With r2SCAN+rVV10, we obtain for the etch step (*Si)(*SiH)2SiH + HBr(g) → (*Si)(*SiH)SiHBr + *SiH2 (HBr breaking the Si-Si chain bond) on Si(110) with a monolayer of H (one on each outermost Si atom) (1.25 nm² cell) a Si-Br distance at the transition state (a bond that the reaction forms) of 2.82 Å, a Si-H distance at the transition state (a bond that the reaction forms) of 1.67 Å, a bromine–hydrogen separation in the transition state for the bond that breaks of 2.14 Å, a TS bond distance of the Si–Si bond cleaved in the reaction of 2.82 Å and a ν$_{imag}$(TS) (lower bound) of 398 cm^-1.
Calculations on the etch step (*O)2SiF2 + HBr(g) → (*O)SiBrF2 + *OH (HBr breaking the Si-O back bond; once the site has reacted with 1 HF) on hydroxylated (101) face of α-cristobalite (SiO$_{2}$) bearing 4.9 Q³ silanols per nm² (1.63 nm² cell) with r2SCAN+rVV10 yield a Si-Br distance at the transition state (a bond that the reaction forms) of 2.69 Å, a O-H distance at the transition state (a bond that the reaction forms) of 1.10 Å, a bromine–hydrogen separation in the transition state for the bond that breaks of 1.81 Å and a silicon–oxygen separation in the transition state for the bond that breaks of 1.76 Å.